With WC, we obtain for InAlB2N4 in I-42m (remark: doubtful) a mh* (harmonic average over directions) of 0.611 m₀.

With rev-vdW-DF2, we obtain for Bi7SbS12 in Pm a mh* (harmonic average over directions) of 2.062 m₀.

Calculations on CF3I in Cmce (external pressure of 0.5 GPa) with r2SCAN+D3(BJ) yield a mh* (harmonic average over directions) of 1.679 m₀.

With vdW-DF-cx, we obtain for C6NH6Br3 in P21/m (under biaxial strain of -3% in the (001) plane) a mh* (harmonic average over directions) of 2.788 m₀.

With HSE06, we obtain for Cs2KHTe2O8 in C2/m (remark: doubtful) a mh* (harmonic average over directions) of 5.961 m₀.

With WC, we obtain for SnSi5C6 in R3 (-3% uniaxial strain along [0001]) a mh* (harmonic average over directions) of 0.747 m₀.

Calculations on CdBH5 in C2/c (under biaxial strain of -1% in the (001) plane) with r2SCAN yield a mh* (harmonic average over directions) of 0.913 m₀.

With PBEsol, we obtain for Pb2Ti4O9F2 in C2/m (under biaxial strain of -2% in the (010) plane) a mh* (harmonic average over directions) of 1.595 m₀, a strain energy per atom of 6.794 meV/atom and an avg. in-plane stress (+ = tension) of -3.859 GPa.

Calculations on Ba2CdB2O6 in R-3m with r2SCAN yield a mh* (harmonic average over directions) of 1.489 m₀.

With PBEsol, we obtain for MgZn6Te7 in R3m (under biaxial strain of +2.25% in the (11-20) plane) a mh* (harmonic average over directions) of 0.199 m₀, a strain energy per atom of 7.742 meV/atom and an avg. in-plane stress (+ = tension) of 1.965 GPa.

With LDA, we obtain for Ba2Bi2O5 in Ima2 a mh* (harmonic average over directions) of 0.308 m₀.

Calculations on Cs2NaCoC6N6 in Fm-3m with WC yield a mh* (harmonic average over directions) of 5.082 m₀.

With HSE06, we obtain for Cs4Sr2Cl4IBr3 in Amm2 (remark: doubtful) a mh* (harmonic average over directions) of 2.317 m₀.

Calculations on C4H20B4I2N2O6 in P-1 (external pressure of 3 GPa) with MS1 (remark: doubtful) yield a mh* (harmonic average over directions) of 6.516 m₀.

Calculations on TaF3Br in C2/m with HSE06+D3(BJ) (remark: doubtful) yield a mh* (harmonic average over directions) of 2.156 m₀.

Calculations on RbAuF6 in R-3 with MGGAC yield a mh* (harmonic average over directions) of 4.715 m₀.

Calculations on C18H12 in C2/c (at 1 GPa) with r2SCAN+D3(BJ) yield a mh* (harmonic average over directions) of 1.683 m₀.

Calculations on Lu2ScAlO6 in C2/m with r2SCAN yield a mh* (harmonic average over directions) of 1.300 m₀.

With r2SCAN, we obtain for C4H6N2Te2Ge in Pmmn (remark: doubtful) a mh* (harmonic average over directions) of 1.413 m₀.

With HSE06, we obtain for aluminium tetraoxycarbide in Cmc21 (under biaxial strain of -1% in the (001) plane) (remark: doubtful) a mh* (harmonic average over directions) of 5.214 m₀.

With r2SCAN, we obtain for wolframite-type gallium orthotantalate in P2/c ((010) biaxial strain, ε∥ = +2%, ε⊥ = 0) (remark: doubtful) a mh* (harmonic average over directions) of 3.046 m₀.

Calculations on lead monosulfide in P63mc (under biaxial strain of +2% in the (0001) plane) with r2SCAN+rVV10 yield a mh* (harmonic average over directions) of 0.484 m₀, a strain energy per atom of 3.813 meV/atom and an avg. in-plane stress (+ = tension) of 1.046 GPa. Measurements on unstrained PbS (halite, Fm-3m) find a hole mass of 0.1 m_e (density-of-states).

With rSCAN, we obtain for AgRbSn2O3 in R-3m a mh* (harmonic average over directions) of 0.251 m₀.

With mTASK, we obtain for TeSe3O in P1 (+1.5% strain applied along the [010] axis) a mh* (harmonic average over directions) of 0.825 m₀.

Calculations on palmierite-type Ba3Nb2O8 (under biaxial strain of +0.5% in the (0001) plane) with PBEsol yield a mh* (harmonic average over directions) of 1.559 m₀, a strain energy per atom of 0.123 meV/atom and an avg. in-plane stress (+ = tension) of 0.468 GPa.

With PBEsol, we obtain for monoclinic disilver carbonate (+1.5% strain applied along the [100] axis) (remark: doubtful) a mh* (harmonic average over directions) of 1.070 m₀.

Calculations on Ba2La2O5 in P4/mmm (constrained to the Ba2Y2O5 lattice) with HSE06 (remark: doubtful) yield a mh* (harmonic average over directions) of 1.060 m₀.

Calculations on ordered Hg0.5Zn0.5O in R-3m with SCAN (remark: doubtful) yield a mh* (harmonic average over directions) of 1.252 m₀.

Calculations on SnSe in P21/m with r2SCAN+rVV10 yield a mh* (harmonic average over directions) of 0.131 m₀. As measured, SnSe (orthorhombic, distorted NaCl, Pnma) has a hole mass of 0.15 m_e.

Calculations on La2TiGeO7 in Cmc21 (+3% shear strain between [001] and [100]) with r2SCAN (remark: doubtful) yield a mh* (harmonic average over directions) of 4.674 m₀.

Calculations on strontium hexafluoroplumbate(IV) in R-3 with r2SCAN+D3(BJ) (remark: doubtful) yield a mh* (harmonic average over directions) of 2.626 m₀.

Calculations on BaSrCd4O6 in C2/m with r2SCAN (remark: doubtful) yield a mh* (harmonic average over directions) of 1.141 m₀.